First-principles data

hybrid DFT (HSE06) run on O-deficient site (V_O) with 2 F added, close to the a-Al2O3/a-InGaZnO4 interface, 6.4 Å from interface 1 on the amorphous InGaZnO4 side (remark: one site in one model; the defect moves or rebonds away from this site; a lower structure may be missing; not checked against measurements) finished: energy gained by binding 2 separate interstitial F atoms from 6.3 Å into a-InGaZnO4 (positive if bound), EF at the top of the a-InGaZnO4 valence band = 0.91 eV, Eb (positive = bound) vs. 2 isolated interstitial F atoms 6.3 Å into a-InGaZnO4, EF at midgap of a-InGaZnO4 = 0.91 eV